## Hf5ZrAlAs2 in Amm2
LAK results
remark: doubtful: it includes the strain energy of another functional's geometry
enthalpy of mixing ΔH_mix from the P-62m end members Zr6AlAs2 and Hf6AlAs2: 18.68 meV atom⁻¹